{"compound": "Ni3Ti-type HfPt3", "method": "r2SCAN+SOC", "remark": "The undoped crystal's own electrons and holes change the coefficient by 10 μV/K or more up to 10²⁰ per cm³ at 300 K, up to 10²¹ at 600 K and up to 10²¹ at 900 K, and the second set's often at heavier doping and lower temperature too. Those values, of which some even have their sign reversed, hang on the overlap, and on giving electrons and holes the same relaxation time. HSE06 gives these bands no gap", "intrinsic carrier concentration ni at room temperature [per cm³]": 3.8e+20, "intrinsic carrier concentration ni at T = 600 K [per cm³]": 4.2e+20, "intrinsic carrier concentration ni at T = 900 K [per cm³]": 5.4e+20}
{"compound": "Sn5Se7", "space_group": "C2/m", "method": "HSE06+SOC", "intrinsic carrier concentration ni at room temperature [per cm³]": 1.7e+20, "intrinsic carrier concentration ni at T = 600 K [per cm³]": 2.3e+20, "intrinsic carrier concentration ni at T = 900 K [per cm³]": 3.3e+20}
{"compound": "beta-mercury(II) chromate", "method": "r2SCAN+SOC", "intrinsic carrier concentration ni at T = 900 K [per cm³]": 9.9e+15}
{"compound": "Pt3Ga7", "space_group": "Im-3m", "method": "HSE06+SOC", "intrinsic carrier concentration ni at room temperature [per cm³]": 2.7e+21, "intrinsic carrier concentration ni at T = 600 K [per cm³]": 2.7e+21, "intrinsic carrier concentration ni at T = 900 K [per cm³]": 2.7e+21}
{"compound": "o-silicon monophosphide", "method": "HSE06+SOC", "intrinsic carrier concentration ni at T = 900 K [per cm³]": 1.9e+15}
{"compound": "KC3O3", "space_group": "Fddd", "method": "HSE06+SOC", "intrinsic carrier concentration ni at T = 900 K [per cm³]": 1.8e+16}
{"compound": "CuGe2P3", "space_group": "Cc", "method": "HSE06+SOC", "intrinsic carrier concentration ni at room temperature [per cm³]": 2.7e+13, "intrinsic carrier concentration ni at T = 600 K [per cm³]": 4.6e+16, "intrinsic carrier concentration ni at T = 900 K [per cm³]": 8.2e+17}
{"compound": "Ba2CaP2", "space_group": "P2_1/c", "method": "r2SCAN+SOC", "intrinsic carrier concentration ni at T = 900 K [per cm³]": 7.4e+15}